According to rev-vdW-DF2, an ordered monolayer of the aminosilane C10H17NSi (O-H* + R-SiMe2(NMe2) → O-SiMe2R* + HNMe2, R = phenyl) on hydroxylated rutile SnO2(110), with 4.7 terminal OH and 4.7 bridging OH per nm² (3.11 molecules per nm², 2 per cell) (remark: not checked against measurements; sensitive to the slab's thickness) has a reaction energy per molecule (from the uncoated surface and the gas, negative if favourable) of -0.35 eV and a reaction energy per area (from the uncoated surface and the gas, negative if favourable) of -1.1 eV/nm².
At the RPBE at r²SCAN's lattice level, a defect pair of a tin-for-gallium substitution and a beryllium-for-gallium substitution in cubic GaAs (charge 0, Cs symmetry, local vibrational mode: the highest of 3) shows a harmonic wavenumber (64-site cell, one k-point) of 519 cm-1.
According to DD-PBE0 on HSE06 geometries, a defect pair of a calcium-for-aluminum substitution and a calcium-for-aluminum substitution in wurtzite AlN (charge -1, spin 1/2, about Cs symmetry) has a net spin on all the Al atoms of 0.00 electrons, a net spin on all the Ca atoms of 0.05 electrons and a net spin on all the N atoms of 0.95 electrons.
According to transition-state theory on ωB97M-V//r²SCAN+rVV10 with a CCSD(T) cluster correction, the etch step (*O)2SiF(OH) + HF(g) + NH3(g) → (*O)SiF2(OH) + *OH + NH3(g) (HF breaking the Si-O back bond, with NH3 as the proton's relay) on SiO$_{2}$(0001) (α-quartz) with a surface hydroxyl density of 9.7 nm⁻² in the form of geminal silanols (1.44 nm² cell) (remark: r2SCAN+rVV10 missed its lab check on barriers; this method's largest rise lies between other states) has a log10 of the rate constant of crossing the barrier in s⁻¹ (from the adsorbed state, 25 °C) of -6.2, a log10 of the rate constant of crossing the barrier in s⁻¹ (from the adsorbed state, 250 °C) of 1.9 and a log10 of the rate constant of crossing the barrier in s⁻¹ (from the adsorbed state, 600 °C) of 6.2.